Computed values

formula & symmetry & system & functional & remark & result \\
\hline
Mo3Al & Pm-3n & Be on Al's site & DFT-r2SCAN & not checked against measurements & heat of solution of beryllium (references: bulk Be and bulk Al) 0.92 eV \\
wurtzite GaN & P63mc & B on Ga's site next to interstitial Be, charge +2, Cs symmetry, local vibrational mode: the 4th highest of 13, shared by the defect's Be and B & DFT-r2SCAN & - & vibrational frequency in the harmonic approximation 816 cm^-1; ω$_{harm}$ (defect B: ¹¹B → ¹⁰B) 825 cm^-1; harmonic vibrational frequency with one ¹⁴N atom 1.46 Å from the defect's B replaced by ¹⁵N 808 cm^-1 \\
amorphous ternary oxide containing indium and gallium in a mole ratio of 2 to 1 & - & Ga atom (bonded to 5 O; 2.01 Å from the defect) at an O vacancy (charge +2; the missing O was bonded to 2 In and 1 Ga; nearest metals Ga at 2.0 Å, In at 2.3 Å, In at 2.5 Å, Ga at 2.7 Å and In at 3.0 Å) & DFT-r2SCAN & such values missed their lab check; a learned potential made the glass & ⁷¹Ga NMR quadrupolar coupling parameter C_Q 16.9 MHz; electric field gradient asymmetry parameter 0.38 \\
gas-phase addition WOF4 + SiH3N(CH3)2 → W(N(CH3)2)(SiH3O)F4 & - & - & ωB97X-V & - & d(Si–N) of the broken bond in the product 4.37 Å; residual Si···N Mayer bond order in the product after cleavage of that bond 0.00; new W–N bond length in the product 1.92 Å; product Mayer bond order for the newly created W–N bond 1.30; new Si–O bond length in the product 1.67 Å; product Mayer bond order for the newly created Si–O bond 0.97 \\
amorphous ternary oxide containing indium and zinc in a mole ratio of 1 to 2 & - & O atom (of a hydroxyl; neighbours Zn at 1.95 Å (which has 4 O), Zn at 1.99 Å (4 O), Zn at 2.04 Å (4 O); H at 1.030 Å; 1.03 Å from the defect) at interstitial H (charge +1; as a hydroxyl; nearest metals Zn at 2.4 Å, Zn at 2.6 Å, Zn at 2.6 Å, Zn at 2.6 Å and Zn at 2.7 Å) & r2SCAN with a full core hole & such values missed their lab check; a learned potential made the glass; the structure isn't a minimum in HSE06 & O K-edge NEXAFS onset shift referenced to the same atom without the defect 1.25 eV; O K-edge absorption centroid shift relative to the same atom without the defect 1.17 eV \\
cyclo[CCHCHCHCH] adsorbed on Ru/Si-terminated CsCl-type RuSi(110) precovered with 14.4 Si per nm² & - & in-plane cell area 0.97 nm² & r2SCAN+rVV10//rev-vdW-DF2 & the same calculation in rev-vdW-DF2 missed its lab check on clean surfaces & formation energy relative to CH$_{4}$(g) and H$_{2}$(g) 6.57 eV; ΔΔE_ads vs. clean surface (positive = weaker binding) 0.15 eV \\
amorphous Si$_{3}$N$_{4}$ terminated with 4.3 F atoms and 4.3 NH groups per nm² & - & etch step (*N)2(*NH)SiF + HF(g) + H2O(g) → (*N)(*NH)SiF2 + *NH + H2O(g) (HF breaking the Si-N back bond (to *N), with H2O as the proton's relay), at the Si atom initially bonded to one F (1.59 Å) and three N (1.69, 1.80, 1.84 Å), 1.80 Å bond cleaved, 1.16 nm² surface cell & rev-vdW-DF2//r2SCAN+rVV10 & not checked against measurements; its edge-sharing tetrahedra may be unusually reactive; one patch of a glass that a learned potential made; one site of one small amorphous model; the surface is metastable, as it has a lower form & final-state energy relative to the separated reactants (products still adsorbed) -0.56 eV \\
SiC & No. 186 & Al_Si at the Si core of the Frank partial bounding an intrinsic stacking fault, 4H polytype, b = 1/4[0001], ξ along ⟨11-20⟩, faulted (0001) plane, lowest-energy core among those searched, 12.3 Å line length per defect & HSE06 on r2SCAN geometries & the same calculation in r2SCAN missed its lab check in Si; the clean core has a lower form, which was corrected for & E$_{b}$ to the dislocation (E$_{b}$ > 0 attractive), E$_{F}$ at midgap, q$_{core}$ = 0, q$_{bulk}$ = -1 0.79 eV; defect–dislocation binding energy for q = -1, positive for attraction 0.68 eV \\
amorphous In-Ga oxide (In:Ga = 1:2) & - & In atom (bonded to 6 O; to 5 O without the defect; 3.51 Å from the defect) at an O vacancy (charge +2; the missing O was bonded to 1 In and 3 Ga; nearest metals Ga at 1.8 Å, Ga at 2.3 Å, In at 2.8 Å, Ga at 3.2 Å and Ga at 3.5 Å) & DFT-r2SCAN & such values missed their lab check, which had only other elements; a learned potential made the glass & C_Q (e²qQ/h) of ¹¹⁵In -354 MHz; electric field gradient asymmetry parameter 0.27 \\
SiHI2 adsorbed on Co/Si-terminated CoSi(100) precovered with 13.7 Si per nm² & - & 1.17 nm² cell & r2SCAN+rVV10//rev-vdW-DF2 & the same calculation in rev-vdW-DF2 missed its lab check on clean surfaces; the slab's lower magnetic state isn't used & ΔE$_{f}$ (vs. HI(g), SiH$_{4}$(g), H$_{2}$(g)) -2.56 eV; ΔΔE_ads vs. clean surface (positive = weaker binding) 1.57 eV \\
hydroxylated monoclinic ZrO$_{2}$($\bar{1}$11) surface (4.5 bridging OH/nm²) & - & O atom (in C9H17N2O3Zr; bonded to C and O, and to Zr of the surface) of the adsorbed product of the step O-Zr(C5H5)(NMe2)2* + O3 → O-Zr(C5H5)(NMe2)(NMeCH2-OOOH)* (earlier: ZrCp(NMe2)3 binds at O-H and loses NMe2 as HNMe2), adsorption density 0.75 nm⁻² & r2SCAN+rVV10 & the product may have lower forms & O-C bond distance 1.48 Å; r(O-O) 1.49 Å; O–Zr bond length to the surface 2.45 Å; height relative to the topmost heavy atom of the surface before adsorption 0.5 Å \\
amorphous In-Ga-Zn oxide (In:Ga:Zn = 2:3:1) & - & H atom (neighbours Zn at 1.82 Å (which has 3 O), In at 2.05 Å (5 O); nearest O at 2.47 and 2.51 Å) at an O vacancy with one H 2.5 Å away (charge -1; as H on metal; the missing O was bonded to 2 In, 1 Ga and 1 Zn; the metals nearest to the vacant site are In at 1.6 Å, Ga at 1.7 Å, Zn at 2.3 Å, In at 2.6 Å and In at 3.5 Å) & DFT-r2SCAN & such values missed their lab check, which had only other elements; a learned potential made the glass; metals trap two of the electrons, and in HSE06 such forms are almost never as stable as charge +1 & nuclear quadrupole coupling constant C_Q of ²H 0.033 MHz; electric field gradient asymmetry parameter 0.54 \\
Sc at the coincidence boundary between Mo (110) and TiN (001) & - & most compressed Mo site, solute density 1/0.84 nm⁻², coincidence cell 12:10, twist 26.2°, ε(TiN) = -1.9%, -4.1% & DFT-r2SCAN & not checked against measurements; an idealized interface, with no sites tried inside the TiN & E$_{seg}$ relative to a substitutional site in bulk Mo (negative if bound) 0.44 eV \\
gaseous LaCl3(py) & - & name: trichloro(pyridine)lanthanum & G0W0@ωB97X-D3(BJ)//ωB97X-D3(BJ) & not checked against measurements & binding energy of occupied level 13 counted down from the HOMO, degenerate levels counted once 19.1 eV; binding energy of occupied level 14 counted down from the HOMO, degenerate levels counted once 21.9 eV; binding energy of occupied level 15 counted down from the HOMO, degenerate levels counted once 22.6 eV; binding energy of occupied level 16 counted down from the HOMO, degenerate levels counted once 23.2 eV; binding energy of occupied level 17 counted down from the HOMO, degenerate levels counted once 25.6 eV; binding energy of occupied level 18 counted down from the HOMO, degenerate levels counted once 26.0 eV \\
the gas-phase protolysis WBr5 + H2O2 → W(OOH)Br4 + HBr & - & - & PBE0-D3(BJ)//ωB97X-D3(BJ) & the same calculation in ωB97M-V missed its lab check on transition metals' reaction enthalpies; strong spin-orbit coupling is left out & ΔH of reaction at 298 K -14.3 kJ/mol \\
a 5-layer stack of InSe in AbbA BccB AbbA BccB CaaC stacking & - & sites lettered from the bottom, anions in capitals & r2SCAN+rVV10 & not checked against measurements & ΔV (electrostatic potential averaged over atomic sites, layer 5 − layer 4, counted from the bottom) -15.5 mV; net electron transfer from layer 4 to the overlying layer 5 0.43 ×10¹² cm⁻² \\
amorphous ternary oxide containing gallium and zinc in a mole ratio of 1 to 1 & - & O atom (bonded to 2 Ga and 1 Zn; 2.71 Å from the defect) at an O vacancy holding one H (charge -1; as H on metal; the missing O was bonded to 2 Ga and 1 Zn; nearest metals Ga at 1.2 Å, Ga at 1.7 Å, Zn at 2.7 Å, Ga at 3.5 Å and Zn at 3.6 Å) & DFT-r2SCAN & not checked against measurements; a learned potential made the glass; metals trap two of the electrons; without the cell's charged background, about 0.2 eV higher per unit of positive charge; with the core hole its sign may differ & O 1s binding energy shift without final-state effects, relative to the O average in the defect-free film -0.16 eV; O 1s binding energy shift in the initial-state approximation, relative to the same atom without the defect -0.26 eV \\
cyclo[C(CO)CHCHCHCH]* → cyclo[CCHCHCHCH]* + CO* on the Ir(100) surface & - & - & harmonic transition-state theory on rev-vdW-DF2 & this method missed its lab check on barriers & decadic logarithm of the forward rate coefficient in s⁻¹ at 200 °C 6.6; decadic logarithm of the forward rate coefficient in s⁻¹ at 300 °C 7.8; decadic logarithm of the forward rate coefficient in s⁻¹ at 400 °C 8.7; log10 of the reverse rate constant in s⁻¹ at 300 °C, per site at unit coverages 2.2; log10 of the reactive sticking coefficient at 300 °C 0.0 \\
a single Pd adatom at a close-packed step of Pd(100) & - & - & DFT-PBEsol & the same calculation in r2SCAN+rVV10 missed its lab check on barriers & E$_{a}$ for hopping on the upper terrace 0.833 eV; E$_{d}$ for hopping along the lower side of the step edge 0.515 eV; step-descent barrier by hopping, from the upper step edge 1.123 eV; saddle-point energy for hopping down the step relative to the terrace-diffusion saddle point 0.314 eV; step-edge exchange barrier for downward transport, referenced to the adatom at the upper edge 0.919 eV; excess energy of the exchange-descent transition state over the terrace-diffusion transition state 0.111 eV \\
aqueous AlCl2(H2O)-PH2 + OH⁻ reaction (Al–P cleavage, AlP cluster model) & - & explicit solvation by 3 extra waters, 1 molar etchant, hydrolytic mechanism & DLPNO-CCSD(T)/CBS//B3LYP-D4 plus ωB97M-V/SMD solvation & this method missed its lab check; includes the metal's uptake of water; the metal may hold too few waters & Gibbs free energy of the reactant complex relative to the separated reactants at 25 °C -80.5 kJ/mol; ΔG$_{TS}$ (relative to separated reactants, Al-P breaking, H transfer, T = 25 °C) -28.9 kJ/mol; G$_{rel}$ of the product complex (25 °C, reference: infinitely separated reactants) -158.1 kJ/mol \\
amorphous ternary oxide containing gallium and zinc in a mole ratio of 5 to 1 & - & O atom (bonded to 2 Ga and 1 Zn; 3.18 Å from the defect) at an O vacancy holding one H (charge +1; as H on metal; the missing O was bonded to 3 Ga; nearest metals Ga at 1.7 Å, Ga at 2.3 Å, Ga at 2.5 Å, Ga at 2.9 Å and Ga at 3.3 Å) & DFT-r2SCAN & not checked against measurements; a learned potential made the glass; without the cell's charged background, about 0.2 eV higher per unit of positive charge; with the core hole its sign may differ & O 1s binding energy shift without final-state effects, relative to the O average in the defect-free film 0.24 eV; O 1s binding energy shift in the initial-state approximation, relative to the same atom without the defect 0.29 eV \\
amorphous GeSe2 & - & one CH4 molecule, at one cell's bottleneck, centred 1.84 Å from the nearest atom of the undisturbed glass, closest contact H to Se 2.52 Å & r2SCAN on r2SCAN+rVV10 geometries & not checked against measurements; a learned potential made the glass; the gas only turns or shifts at the saddle; the barrier is only a lower bound for its path; a lower path may be missing; counted from a lower form of the glass & migration barrier from the lowest-energy site to the highest saddle point on the most favorable path through the glass 1.27 eV \\
rutile SnO2 & P42/mnm & Cd on Sn's site, charge 0, spin 1, about D2h symmetry, nucleus: Cd with 6 O at 2.12 to 2.15 Å, part of the defect, 2.15 Å from the atom with the most spin & r2SCAN on HSE06 geometries & the isotropic part lacks core polarization & ¹¹¹Cd isotropic hyperfine coupling constant 325 MHz; anisotropic ¹¹¹Cd hyperfine coupling constant b (A∥ = a + 2b) 6.52 MHz \\
lithium interstitial in amorphous Ni$_{60}$Nb$_{40}$ & - & starting positions at the largest voids, after relaxation, mean over sites & PBEsol on r2SCAN geometries & not checked against measurements; a learned potential made the glass; some hops don't start from their lowest state & dissolution energy at the saddle point of the lowest-barrier hop, relative to bulk Li 1.97 eV \\